DFT results

rhombohedral HgAc₄LiGe₂ (R-3m), +3% uniaxial strain along [0001], other dimensions held by r2SCAN -> average distance from each atom to its closest neighbor 3.379 Å, shortest center-to-vertex distance in the Ac coordination polyhedron 3.337 Å, maximum first-shell Ac–neighbour separation r_max 3.991 Å
tetragonal Zr₃Pb₂CaO₉ (P4mm) by optB88-vdW -> m_h* (harmonic average over directions) 0.871 m_e
tetragonal GeSiO₄ (I-4m2), on the lattice of SnSiO4 by LDA -> calculated VBM–CBM gap 1.87 eV
orthorhombic SnTi₂Ba₃O₉ (Pmm2), +1.5% uniaxial strain along [010] by PBEsol -> lattice parameter a 4.007 Å, lattice parameter b 12.19 Å, length of lattice vector c 4.064 Å, ρ 6.445 g/cm³, average distance from each atom to its closest neighbor 2.118 Å, shortest center-to-vertex distance in the Sn coordination polyhedron 2.003 Å
orthorhombic Cd₃SSeTe (Imm2), +2% biaxial strain in the (001) plane by PET-OMAD-S (machine-learned potential) -> average volume per atom 29.1 Å3/atom
Hg3S2Se (P-3m1) by MACE-MPA-0 (machine-learned potential) -> formation enthalpy 0.00 eV atom⁻¹
orthorhombic Ni₂Pt₃CuFe₂ (Pmmm) by PBEsol (remark: not the ground state) -> magnetization M 1.06 Bohr magnetons per atom
ilmenite-type ZnTiO3 (R-3) by WC (remark: doubtful) -> m_e* 3.16 m_e
monoclinic Mo₄S₄SeTe₃ (Pm), +1% biaxial strain in the (001) plane, other dimensions held by r2SCAN -> calculated VBM–CBM gap 0.73 eV
ZrMoN2 (P3m1) by AM05 -> DOS near E_F (about ±0.4 eV) 0.394 states/eV per atom
trigonal SbBP₂ (P-3m1) by rev-vdW-DF2 -> lowest zone-center optical phonon frequency (negative if imaginary) -41.03 cm^-1
Co3In2Te2 (R-3m), spins ferromagnetic by BLYP -> magnetization M 0.31 Bohr magnetons per atom
monoclinic Nb₂ZrHfO₈ (Pm), on the lattice of HfZrTi2O8 by PBE -> DOS near E_F (about ±0.4 eV) 0.436 states/eV per atom
cubic Ti₄GeC₃ (P-43m) by PET-MAD-S 1.6 (machine-learned potential) -> formation enthalpy -0.08 eV atom⁻¹
monoclinic NiNa₂SiO₄ (Pc) by PBE+U -> highest spin magnetic moment among all atomic sites 1.800 Bohr magnetons
rhombohedral Zr₂Hf₃C₂N₃ (R3m), -1.6% biaxial strain in the (0001) plane by PBE -> DOS near E_F (about ±0.2 eV) 0.237 states/eV per atom, energy relative to the unstrained structure 10.54 meV atom⁻¹, mean in-plane stress σ_∥ (positive = tensile) -8.563 GPa